Calculated properties

r2SCAN+rVV10 run on Cu2SnBr6 (Cm) finished: total magnetic moment per atom = 0.0 μB/atom
r2SCAN run on LaNiAm2O6 (P2/m) finished: formation enthalpy = -2.9 eV per atom
r2SCAN+D4 run on S2O2Cl5 (R3) finished: E_compound − E_competing phases = 105 meV/atom
r2SCAN+U run on Sr2MnGaO5 (P4/mmm) finished: total magnetic moment per atom = 0.0 μB/atom
PBEsol run on Hf2TcOs (Fm-3m) finished: total magnetic moment per atom = 0.0 μB/atom
PBEsol+DMFT at 600 K with a fixed double counting run on HfCo3Be2 (P6/mmm) finished: relative DMFT spectral weight of the magnetic ions at the poorer gap edge (taken as 0 for no gap or a gap set by a wide band) = 0.0 %
r2SCAN run on SiHS (P2_1/c) finished: calculated band-gap energy = 3.2 eV
PBE run on LaYNiZn3 (Cm) finished: calculated band-gap energy = 0.0 eV